Formula	Space group	System	Functional	Remark	E_surf [J m-2]
Nb2AsP	Imm2	(100) surface, 6.7 Å film	LDA	-	2.78
SnC(11-20) surface	P3m1	film thickness 5.3 Å	PBEsol	-	1.00
B2NP(11-20) surface	R3m	film thickness 10.1 Å	PET-OMat-S (machine-learned potential)	-	0.35
Cs2O(11-20) surface	R-3m	film thickness 6.4 Å	r²SCAN	doubtful: it includes the strain energy of another functional's geometry	0.22